We ran MS1 on MnAl (space group I41/amd) and found that its calculated band gap is 0.00 eV.
When lead sesquioxide (space group P2_1/c) is calculated with r²SCAN, the calculated band gap is 1.41 eV.
We ran PBEsol on a (100) film of Hf2IrCo2 (about 10 Å thick (on the ordered crystal's own axes), with Fe for the outermost Co) and found that its calculated band gap is 0.00 eV.
When LiFeSnPbO6 (space group R3) is calculated with PBEsol, the calculated band gap is 0.00 eV.
We ran HSEsol on the (110) surface of RbCrCl3 (space group C2/c) (12.0 Å film) (remark: not the ground state) and found that its calculated band gap is 3.23 eV.
When Fe2Nb2O7 (space group C2/m) is calculated with r²SCAN, the calculated band gap is 0.49 eV.
We ran HSE06 on a SrMgAu(010) slab (space group Pnma) (6.7 Å film) and found that its calculated band gap is 0.00 eV.
We ran HSE06 on a (11-20) film of TiVC2 (about 7 Å thick (on the ordered crystal's own axes)) and found that its calculated band gap is 0.00 eV.
We ran LDA on Sr4SiGeO8 (space group Pc) and found that its calculated band gap is 3.90 eV.
When a RbGeF2Cl(010) slab (space group P2_1/m) (18.0 Å film) is calculated with HISS, the calculated band gap is 5.06 eV.
When Sc4SbTe3 (space group Pmm2) is calculated with HISS, the calculated band gap is 0.00 eV.
When the (110) surface of ScZrRuIr (space group F-43m) (11.4 Å film) is calculated with HSE06, the calculated band gap is 0.00 eV.
We ran HSE06 on a Nb4Ir5Zn(101) slab (space group P4/mmm) (8.5 Å film) and found that its calculated band gap is 0.00 eV.
We ran mBEEF on a BaScAuTe3(010) slab (space group P2_1/m) (13.0 Å film) and found that its calculated band gap is 1.30 eV.
We ran HSE06 on a HfPt2Au(110) slab (space group P4/mmm) (4.9 Å film) and found that its calculated band gap is 0.00 eV.
When a (100)-oriented film of Rb2NiSb2 (about 7 Å thick (on the ordered crystal's own axes), with As for the outermost Sb) is calculated with r²SCAN, the calculated band gap is 0.78 eV.
When a Ti3FeIr2(101) slab (space group P4/mmm) (5.6 Å film) is calculated with r²SCAN, the calculated band gap is 0.00 eV.
When the (010) surface of In5AsSb4 (space group Cm) (9.1 Å film) is calculated with HISS+SOC, the calculated band gap is 1.47 eV.
We ran HSE06 on Pt5Ni (space group Pm) (remark: doubtful) and found that its calculated band gap is 0.00 eV.
We ran HSE06 on a (110)-oriented film of Ta3Ag2 (about 7 Å thick, with Cd for the outermost Ag) and found that its calculated band gap is 0.00 eV.
We ran r2SCAN+SOC on a MgY2Se3(110) slab (space group I4/mmm) (11.2 Å film) and found that its calculated band gap is 0.00 eV.
We ran DD-PBE0 on calcium chromate (space group Imma) and found that its calculated band gap is 5.39 eV.
When the (110) surface of Mg2TaN3 (space group C2/c) (14.9 Å film) is calculated with HSEsol, the calculated band gap is 2.88 eV.
We ran r²SCAN on a Ti2ZrMoC4(11-20) slab (space group R3m) (7.8 Å film) and found that its calculated band gap is 0.00 eV.
When a SrAg2Bi2(100) slab (space group P4/nmm) (9.5 Å film) is calculated with HSE06, the calculated band gap is 0.00 eV.
We ran MN15 on Rb3RhCl2F4 (space group C2/m) and found that its calculated band gap is 6.14 eV.
When a BaZnIn4(110) slab (space group Cmcm) (13.5 Å film) is calculated with HSE12s, the calculated band gap is 0.00 eV.
We ran r²SCAN on a LaAuZn2(001) slab (space group Cmcm) (13.5 Å film) and found that its calculated band gap is 0.00 eV.
We ran HSE06 on Ta2Co (space group I4/mcm) and found that its calculated band gap is 0.00 eV. Measurements on it find a band gap of 0 eV (C16, a metal, no gap).
When Cs2CaICl3 (space group Immm) is calculated with HSE06, the calculated band gap is 5.46 eV.
When MgSnF6 (space group R-3) is calculated with HSE06, the calculated band gap is 7.69 eV.
When the (100) surface of PtNi4Cu4 (space group I4/mmm) (3.8 Å film) is calculated with PBEsol+SOC, the calculated band gap is 0.00 eV.